DFT results

With r2SCAN+rVV10, we obtain for Ga3Te4 (P-43m) an enthalpy of formation of -0.29 eV atom⁻¹.
Calculations on Y4ZnGa3 (#44) with revTPSS yield an enthalpy of formation of -0.62 eV atom⁻¹.
Calculations on K3Nb8O21 (#193) with r2SCAN meta-GGA yield an enthalpy of formation of -2.84 eV atom⁻¹.
Calculations on KMn3O6 (#8) with r2SCAN+U yield an enthalpy of formation of -1.97 eV atom⁻¹.
Calculations on GdAgSb2 (#129) with r2SCAN meta-GGA yield an enthalpy of formation of -0.71 eV atom⁻¹.
With r2SCAN meta-GGA, we obtain for Ca2RhZn6 (P-3m1) an enthalpy of formation of -0.34 eV atom⁻¹.
Calculations on Ti2Ni3Cu3 (#155) with r2SCAN meta-GGA yield an enthalpy of formation of -0.26 eV atom⁻¹.
Calculations on Y4Pt3Ga (#6) with r2SCAN meta-GGA yield an enthalpy of formation of -1.19 eV atom⁻¹.